Q: What does r2SCAN+rVV10 give for an N atom (bonded to 2 H and N, and to Hf of the surface; donating an H bond to F; one of 2 alike) of intact adsorbed N2H4 on fluorinated monoclinic HfO2(-111), with 18.3 F per nm² (coverage 0.76 per nm²) (remark: the surface is metastable, as it has a lower form; a bond of the surface opens)?
A: The r(N-H) is 1.02 Å, the N-N bond distance is 1.45 Å, the distance from adsorbate N to the bonded surface Hf atom is 2.42 Å, the r(H···F) as hydrogen-bond donor is 1.73 Å and the height relative to the topmost heavy atom of the surface before adsorption is 0.1 Å.